Crystal	Symmetry	Case	Theory	Remark	Result
SSeSn2Te2	P3m1	I atom occupying a Te lattice site (I_Te) (site 1 of 2), 1 in 8	optB88-vdW	-	DOS within ~0.4 eV of E_F 0.360 states/eV per atom
Si4TaTi3	Pmmm	Sc atom occupying a Ti lattice site (Sc_Ti) (site 2 of 3), 1 in 12	DFT (PBEsol)	-	DOS within ~0.4 eV of E_F 0.599 states/eV per atom
ScInGa2Se6	P-3m1	neutral In interstitial, 40-atom cell	DFT (r2SCAN)	-	DOS within ~0.4 eV of E_F 0.149 states/eV per atom
Ti4C3N	Pm-3m	Cl substituting for C, 1 in 12	vdW-DF	-	DOS within ~0.4 eV of E_F 0.280 states/eV per atom
HfN3TiZr	P3m1	W atom occupying a Ti lattice site (W_Ti), 1 in 4	rev-vdW-DF2	-	DOS within ~0.4 eV of E_F 0.346 states/eV per atom
orthorhombic TiNiSi	Pnma	-	PW91	-	DOS within ~0.4 eV of E_F 0.553 states/eV per atom
GaInPSb	R3m	neutral interstitial H atom (H_i), 28-atom cell	r2SCAN+SOC	-	DOS within ~0.4 eV of E_F 0.165 states/eV per atom
Pt2SSe3	P-3m1	neutral Pt-site vacancy (V_Pt) (site 1 of 3), 36-atom cell	PBE+D3(BJ)	-	DOS within ~0.4 eV of E_F 0.305 states/eV per atom
GaInSb2	Cm	Te atom occupying a Sb lattice site (Te_Sb) (next to 1 Ga and 3 In), under +2% of biaxial strain in the (11-20) plane ({110} on the underlying cubic axes), 1 in 18	DFT (PBEsol)	-	DOS within ~0.4 eV of E_F 0.114 states/eV per atom
Ga3PtY	I-4m2	-	DFT (r2SCAN)	-	DOS within ~0.4 eV of E_F 0.363 states/eV per atom
HfTa2Nb2C5	Cm	B substituting for C (next to 3 Nb and 3 Ta), 1 in 15	DFT (PBE)	-	DOS within ~0.4 eV of E_F 0.305 states/eV per atom
TaZnB4	Pmmm	Ga substituting for Zn, 1 in 4	DFT (PBE)	-	DOS within ~0.4 eV of E_F 0.208 states/eV per atom
ScAl3	P4/mmm	Ge substituting for Al (site 1 of 2), under -1.5% of biaxial strain in the (001) plane, 16.7% Ge	DFT (LDA)	-	DOS within ~0.4 eV of E_F 0.407 states/eV per atom
Nb2P3Ta	P-6m2	neutral P-site vacancy (V_P) (next to 3 Nb and 3 Ta), 24-atom cell	optB88-vdW	-	DOS within ~0.4 eV of E_F 0.428 states/eV per atom
rock-salt ZrC	Fm-3m	neutral C vacancy, 32-atom cell	DFT (PBE)	-	DOS within ~0.4 eV of E_F 0.227 states/eV per atom
PtNi2CuAl6	P3m1	Sn substituting for Al (next to 6 Ni), 1 in 18	DFT (PBEsol)	-	DOS within ~0.4 eV of E_F 0.215 states/eV per atom
Co3NiSi4	R3	-	DFT (PBE)	-	DOS within ~0.4 eV of E_F 0.349 states/eV per atom
ZrGa2-type Al2Ti	-	neutral Al-site vacancy (V_Al) (site 1 of 3), 36-atom cell	DFT (PBE)	-	DOS within ~0.4 eV of E_F 0.546 states/eV per atom
Ti4ZnSnN2	P-6m2	neutral Zn-on-Sn antisite, 32-atom cell	DFT (LDA)	-	DOS within ~0.4 eV of E_F 0.493 states/eV per atom
PtTe	R-3m	-	DFT (LDA)	-	DOS within ~0.4 eV of E_F 0.481 states/eV per atom
Ti3Sb	Pm-3n	-	optB88-vdW	doubtful: the average over energy may be far from the value at the Fermi level itself, and can even change the other way	DOS within ~0.4 eV of E_F 1.535 states/eV per atom
Co3Ni2Si10	C2/m	neutral Si-site vacancy (V_Si) (site 2 of 5), 45-atom cell	DFT (r2SCAN)	-	DOS within ~0.4 eV of E_F 0.234 states/eV per atom
LiMg14Zr	Amm2	neutral Mg-site vacancy (V_Mg) (site 1 of 7), 32-atom cell	DFT (PBEsol)	-	DOS within ~0.4 eV of E_F 0.496 states/eV per atom
GeLa2Sn2Zn6	Amm2	-	DFT (r2SCAN)	-	DOS within ~0.4 eV of E_F 0.187 states/eV per atom; ΔE_mix vs. P-62m La2Zn6Ge3 and P-62m La2Zn6Sn3 7.610 meV/atom
Hf2Si8TaZr	C222	-	RPBE	-	DOS within ~0.4 eV of E_F 0.250 states/eV per atom
As3Ga4N	P-43m	P atom occupying an As lattice site (P_As), 1 in 12	DFT (LDA)	doubtful	DOS within ~0.4 eV of E_F 0.101 states/eV per atom
tantalum disilicide (TaSi2)	P3_112	Zr atom occupying a Ta lattice site (Zr_Ta), 1 in 9	DFT (PBEsol)	-	DOS within ~0.4 eV of E_F 0.289 states/eV per atom
HfMo2W2Zr	Imm2	-	DFT (PBE)	-	DOS within ~0.4 eV of E_F 0.539 states/eV per atom; ΔE_mix vs. F-43m HfZrW4 and F-43m HfZrMo4 2.845 meV/atom
CdO6Sn5	Pm	-	DFT (LDA)	-	DOS within ~0.4 eV of E_F 0.103 states/eV per atom
LiPdAl2	Fm-3m	Ni substituting for Pd, 12.5% Ni	DFT (r2SCAN)	doubtful	DOS within ~0.4 eV of E_F 0.209 states/eV per atom
Ge2Sn	P-3m1	-	DFT (PBEsol)	-	DOS within ~0.4 eV of E_F 0.082 states/eV per atom
Mo4Se3Te5	Pm	Ta atom occupying a Mo lattice site (Ta_Mo) (site 3 of 4), 1 in 8	rVV10	-	DOS within ~0.4 eV of E_F 0.405 states/eV per atom